Simulation summary

DFT (PBEsol) run on MoGeC2 (P3m1, trigonal) finished: density = 6.524 g/cm³, mean distance to the nearest neighbour = 1.976 Å, lattice constant a = 3.187 Å, lattice constant c = 11.14 Å, mean distance from the Ge site to its 4 nearest neighbours = 1.972 Å
DFT (PBEsol) run on Al4Ni3Co (Im-3m, cubic), +1% (001) biaxial strain finished: density = 6.077 g/cm³, mean distance to the nearest neighbour = 2.478 Å, shortest distance from Ni to its first shell of neighbours = 2.478 Å, longest distance from Ni to its first shell of neighbours = 2.478 Å, strain normal to the (001) plane = -1.300 %
DFT (PBE) run on AlGa2N3 (Cm, monoclinic) finished: density = 5.067 g/cm³, mean distance to the nearest neighbour = 1.927 Å, lattice constant a = 5.510 Å, lattice constant b = 9.545 Å, lattice constant c = 5.510 Å, β of the conventional cell = 109.5 °
DFT (PBEsol) run on Ti3TaSi4 (Pm, monoclinic) finished: density = 6.212 g/cm³, mean distance to the nearest neighbour = 2.471 Å, lattice constant a = 4.977 Å, lattice constant b = 3.644 Å, lattice constant c = 6.439 Å, β of the conventional cell = 90.05 °